Simulation summary

Formula & Space group & Method & Result \\
\hline
Li$_{3}$TaPd$_{3}$S$_{4}$ & P-43m & r²SCAN & formation energy from the elements -0.93 eV/atom \\
NaMgAlB$_{26}$C$_{6}$N$_{20}$ & P312 & HSE & calculated electronic band gap 1.97 eV \\
SrSn3O7 & P-1 & HSE & calculated electronic band gap 2.38 eV \\
Ni$_{16}$Si$_{7}$PoO$_{32}$ & P-43m & r²SCAN+U & calculated electronic band gap 3.18 eV \\
(100)-oriented K$_{2}$Nb$_{6}$P$_{3}$S$_{6}$ surface & Pmc2$_{1}$ & r²SCAN & r2SCAN energy change on adsorption of H$_{2}$ without dissociation -0.15 eV \\
CoCr$_{3}$N$_{4}$ & P4/mmm & r²SCAN & formation energy from the elements -0.54 eV/atom \\
SrNiO$_{3}$ & Pbca & r²SCAN+U & cell volume per atom 12.0 Å^3/atom \\
La$_{5}$Mo$_{2}$O$_{12}$ & C2 & r²SCAN+U & net magnetization 0.00 μB/atom \\